First-principles data

Formula	System	Functional	Remark	Energy of the initial state with respect to the neutral site plus free H$_{2}$ [eV]	E$_{TS}$ relative to neutral site + H$_{2}$(g) [eV]	Final-state energy, E$_{FS}$, with the bare neutral site and H$_{2}$ in the gas phase as the energy zero [eV]
a-HfO$_{2}$/a-SiO$_{2}$ interface with a nearby oxygen vacancy	0.6 Å into the amorphous HfO2 from interface 2, total charge 0, reaction: the O vacancy + H2 → 2 H on its cations	HSE06	one path at one site in one model; not checked against measurements	0.99	1.43	-0.70
regular Si-O bond near the interface of SiO$_{2}$ on Si$_{0.5}$Ge$_{0.5}$(001) strained to Si	0.8 Å into the amorphous SiO2 from interface 1, total charge 0, reaction: Si-O + H2 → Si-H + H-O	r2SCAN	one path at one site in one model; not checked against measurements	-0.03	3.04	2.35
regular Zr-O bond near the o-Hf$_{0.5}$Zr$_{0.5}$O$_{2}$(100)/a-SiO$_{2}$ interface	0.6 Å into the orthorhombic Hf0.5Zr0.5O2 from interface 1, total charge 0, reaction: Zr-O + H2 → Zr-H + H-O	HISS	one path at one site in one model; not checked against measurements	0.15	1.73	0.79
an O vacancy near the interface of Si4O5N2 on Si(001)	1.3 Å into the Si from interface 2, total charge 0, reaction: Si-Si + H2 → Si-H + H-Si	HISS	one path at one site in one model; not checked against measurements	0.52	1.67	-0.05